Simulation summary

formula, symmetry, functional, result
GaMgLa(112̄0) surface, "P6̄2m, #189", r²SCAN, surface formation energy 1.04 J/m²
Zn₂O₂H₂, "Cmc2₁, #36", "an optimally tuned hybrid (PBE-based, with a spin-orbit correction)", computed band gap indirectness (E_dir − Eg) from the optimally tuned hybrid 0.34 eV